Computed values

harmonic transition-state theory on r2SCAN+rVV10//rev-vdW-DF2 run on reaction Ir(EtCp)(CO)2* → Ir(EtCp)(CO)* + CO* on Ir(111) precovered with 1.9 (EtCp) per nm², 1.61 nm² cell (remark: the same calculation in rev-vdW-DF2 missed its lab check on clean surfaces' barriers; may be too fast, as any rise to the separated fragments isn't counted) finished: base-10 logarithm of the reaction probability per incident gas molecule at 300 °C, if not blocked by the layer = 0.0
harmonic transition-state theory on RPBE//rev-vdW-DF2 run on dissociation of adsorbed HCOOH into adsorbed HCOO and H on (CH3)3CN-precovered Mo(110) (2.9 (CH3)3CN per nm²), 1.75 nm² cell (remark: any barrier to entering the layer is left out) finished: base-10 logarithm of the reaction probability per incident gas molecule at 300 °C, if not blocked by the layer = -8.4
harmonic transition-state theory on r2SCAN+rVV10//rev-vdW-DF2 run on reaction Ru(hfac)2(CO)2* → Ru(hfac)2(CO)* + CO* on Ru(0001) precovered with 3.8 CO per nm², 1.59 nm² cell, hfac: hexafluoroacetylacetonate (remark: the same calculation in rev-vdW-DF2 missed its lab check on clean surfaces' barriers; any barrier to entering the layer is left out; may be too fast, as any rise to the separated fragments isn't counted) finished: base-10 logarithm of the reaction probability per incident gas molecule at 300 °C, if not blocked by the layer = 0.0
harmonic transition-state theory on r2SCAN+rVV10//rev-vdW-DF2 run on the reaction HCOOH* → HCOO* + H* on Rh(111) precovered with 1.9 (MeCp) per nm², 1.57 nm² cell (remark: the same calculation in rev-vdW-DF2 missed its lab check on clean surfaces' barriers; any barrier to entering the layer is left out; the slab's lower magnetic state isn't used) finished: base-10 logarithm of the reaction probability per incident gas molecule at 300 °C, if not blocked by the layer = 0.0